Calculated properties

Calculations on a freestanding 2H-phase WSe₂ monolayer with one Se atom replaced by F under 4% in-plane biaxial tension with dielectric-dependent range-separated hybrid r2SCAN yield a thermodynamically stable charge state with the Fermi level at mid-gap of 0.00 e, a maximum stable defect charge q_max of 1 e and a lowest thermodynamically stable charge state of 0.00 e.
With rev-vdW-DF2, we obtain for AlI3 adsorbed on Al-terminated γ-TiAl(110) precovered with 3.7 CH3CH(CH3)O per nm² (1.37 nm² cell) (remark: the surface itself rearranges; the layer rearranges into a higher form than its reference, and a lower one may exist; it may split as it lands; the search may have missed a lower arrangement of the layer) a net QTAIM charge on the adsorbate of -1.20 e, a work function change upon adsorption, ΔΦ of 0.93 eV and a highest harmonic vibrational frequency of the adsorbate of 294 cm^-1.
With HSE06-D3(BJ)//r2SCAN+rVV10, we obtain for the reaction Fe(CO)5 → Fe(CO)4* + CO (neutral ligand's displacement) on hydroxylated monoclinic HfO2(-111), with 2.3 terminal OH and 2.3 bridging OH per nm² (1.31 nm² cell) (remark: not checked against measurements) a ΔE_ads before reaction (negative if bound) of -0.93 eV, a ΔE_rxn from the separated reactants to the separated products of 0.45 eV, a reaction energy ΔE, separated reactants → separated products, at the most favorable site found of 0.17 eV, an E(adsorbed products) − E(separated reactants), before desorption of -0.11 eV and an energy cost of desorbing the gaseous product from the surface of 0.56 eV.
With HSE06, we obtain for a pair made of carbon incorporated on the oxygen sublattice and magnesium incorporated on the hafnium sublattice in ordered Hf₀.₅Zr₀.₅O₂ in Pc (an ordered alloy, in its lowest form at each charge) (remark: not checked against measurements) a relaxation volume for q = -1, E_F at the VBM of 5.9 Å³ and a relaxation volume in charge state -1 with the Fermi level at the conduction band minimum of 4.1 Å³.